LAK with a full core hole on r2SCAN geometries gives an O atom (neighbours Ga at 1.85 Å (which has 4 O), Zn at 1.89 Å (3 O), Zn at 1.98 Å (4 O); 3.93 Å from the defect) at an O vacancy (charge +2; the missing O was bonded to 2 Ga and 1 Zn; nearest metals Zn at 1.8 Å, Ga at 2.2 Å, Ga at 2.3 Å, Zn at 2.9 Å and Zn at 3.4 Å) in amorphous form of InGaZnO4 (convolved with a 1 eV broadening function, energies calibrated on the observed peak of ZnO) (remark: not checked against measurements; a learned potential made the glass) a peak cross-section of the O K-edge absorption (1st of 3 peaks) of 0.72 Mb, a peak cross-section of the O K-edge absorption (2nd of 3 peaks) of 1.09 Mb and a peak cross-section of the O K-edge absorption (3rd of 3 peaks) of 0.45 Mb.